Computed values

[LAK] amorphous ZrO2 between (111)-oriented platinum electrodes (remark: one small model of the interface; run without spin): Bader electrons gained by the electrode per unit interface area = 0.58 per nm²
[HSE06 hybrid DFT] stack of monoclinic ZrO2(010) between TiN(001) electrodes (remark: one small model of the interface): Bader electrons gained by the electrode per unit interface area = -0.94 per nm²
[LAK] stack of monoclinic HfO2(010) between W(110) electrodes (remark: one small model of the interface): Bader electrons gained by the electrode per unit interface area = -1.64 per nm²